Simulation summary

CCCCC adsorbed on the Co/Si-terminated CoSi(100) surface by rev-vdW-DF2 -> minimum adsorbate–surface C–Co distance 1.80 angstrom, minimum adsorbate–surface C–Si distance 1.81 angstrom, longest intra-adsorbate C-C bond length 1.46 angstrom
CF2 adsorbed on bare Co(0001), coverage 1.19 per nm², intact by r2SCAN+rVV10 (remark: at best metastable, as a reacted form is lower in r2SCAN+rVV10) -> shortest C-Co bond length between adsorbate and surface 1.94 angstrom, maximum adsorption-induced C–F bond length change 0.066 angstrom
CO adsorbed on the (111) facet of CoSi2 with Si as the terminating layer by rev-vdW-DF2 -> minimum adsorbate–surface C–Co distance 1.75 angstrom, C-O bond length of the adsorbed species 1.16 angstrom
CH2N adsorbed on the Al/Co-terminated CoAl(110) surface by rev-vdW-DF2 -> minimum adsorbate–surface C–Co distance 2.09 angstrom, minimum adsorbate–surface N–Al distance 1.87 angstrom, minimum adsorbate–surface N–Co distance 1.90 angstrom, C-H bond length of the adsorbed species 1.10 angstrom, C-N bond length of the adsorbed species 1.36 angstrom